We ran r2SCAN shifted to the HSE06 gap on K2Ca2PoO6 in C2/m and found that its n(589 nm) nearly ⊥ ab is 1.78, its refractive index for 589 nm light polarised at an angle of 3° to the a-axis is 1.86 and its RI at 589 nm (along b) is 1.88.

When Ag5Cu3HP4O16 in C2/c is calculated with r2SCAN shifted to the HSE06 gap, the refractive index nearly perpendicular to (100) at a wavelength of 589 nm is 1.90, the RI at 589 nm (along b) is 1.92 and the n at 589 nm along the indicatrix axis 6° from the crystallographic c axis is 1.97.

We ran r2SCAN shifted to the HSE06 gap with spin–orbit coupling on Cs3ScBi2 in Ibam and found that its refractive index n along [100] at λ = 589 nm is 3.00, its RI at 589 nm (along b) is 2.78 and its refractive index along the c axis at 589 nm is 2.82.

When NbSe2Br2 in P-1 is calculated with r2SCAN+rVV10 shifted to the HSE06 gap, the n at 589 nm along the indicatrix axis 15° from the crystallographic c axis is 2.66, the refractive index for 589 nm light polarised at an angle of 14° to the a-axis is 2.93 and the n (λ = 589 nm, E at 26° to b) is 3.00.

When MgSc2F8 in C2/m is calculated with r2SCAN shifted to the HSE06 gap, the n(589 nm) nearly ⊥ ab is 1.48, the RI at 589 nm (along b) is 1.50 and the refractive index for 589 nm light polarised at an angle of 9° to the a-axis is 1.55.

When Rb2TeO4 (rubidium tellurate) in C2/m is calculated with r2SCAN shifted to the HSE06 gap, the n at 589 nm along the indicatrix axis 40° from the crystallographic c axis is 1.66, the RI at 589 nm (along b) is 1.66 and the refractive index for 589 nm light polarised at an angle of 14° to the a-axis is 1.67.

When RbSnI2Br in P21/m is calculated with r2SCAN+rVV10 shifted to the HSE06 gap, the refractive index for 589 nm light polarised at an angle of 23° to the a-axis is 2.13, the n at 589 nm along the indicatrix axis 41° from the crystallographic c axis is 2.27 and the RI at 589 nm (along b) is 2.27.

When K4As2Se5 in P21/c is calculated with r2SCAN+rVV10 shifted to the HSE06 gap, the refractive index for 589 nm light polarised at an angle of 16° to the a-axis is 2.52, the RI at 589 nm (along b) is 2.81 and the n at 589 nm along the indicatrix axis 16° from the crystallographic c axis is 3.62.

We ran r2SCAN shifted to the HSE06 gap on FeSbSe in P21/c and found that its n(589 nm) nearly ⊥ ab is 5.03, its RI at 589 nm (along b) is 5.24 and its refractive index for 589 nm light polarised at an angle of 10° to the a-axis is 5.75.

We ran r2SCAN+rVV10 shifted to the HSE06 gap on Cs2BaCeSe4 in P2/m and found that its n at 589 nm along the indicatrix axis 34° from the crystallographic c axis is 2.51, its RI at 589 nm (along b) is 2.68 and its refractive index for 589 nm light polarised at an angle of 17° to the a-axis is 2.97.

When AgCdRhF6 in P42nm is calculated with r2SCAN shifted to the HSE06 gap, the no(589 nm) is 1.79 and the refractive index along the c axis at 589 nm is 1.80.

When Ag2TeSe2S in Cmc21 is calculated with r2SCAN+rVV10 shifted to the HSE06 gap, the refractive index n along [100] at λ = 589 nm is 3.70, the RI at 589 nm (along b) is 3.04 and the refractive index along the c axis at 589 nm is 3.26.

We ran r2SCAN+rVV10 shifted to the HSE06 gap on Rb2PbUS4 in P2/m and found that its n(589 nm) nearly ⊥ ab is 2.18, its refractive index for 589 nm light polarised at an angle of 5° to the a-axis is 2.40 and its RI at 589 nm (along b) is 2.43.

When GaCmTeO6 in P-31c is calculated with r2SCAN shifted to the HSE06 gap, the no(589 nm) is 1.93 and the refractive index along the c axis at 589 nm is 1.92.

We ran r2SCAN+U+rVV10 shifted to the HSE06 gap on Tl2Fe2Cl7 in Cm and found that its refractive index nearly perpendicular to (100) at a wavelength of 589 nm is 1.93, its RI at 589 nm (along b) is 1.94 and its n at 589 nm along the indicatrix axis 6° from the crystallographic c axis is 1.96.

We ran r2SCAN+rVV10 shifted to the HSE06 gap on PrTbH2Cl4 in P-6m2 and found that its no(589 nm) is 2.05 and its refractive index along the c axis at 589 nm is 1.90.